Computed values

formula & symmetry & functional & calculated E$_{g}$,dir − E$_{g}$ (GLLB-SC) [eV] \\
\hline
Cu$_{2}$WSe$_{4}$ & I$\bar{4}$2m & GLLB-SC & 0.23 \\
LiMgPdSn-type TiFeCoAl & - & GLLB-SC & 0.00 \\
Li2Tl2GeTe4 & Fmm2 & GLLB-SC & 0.04 \\
AuAsS & Pca2$_{1}$ & GLLB-SC & 0.29 \\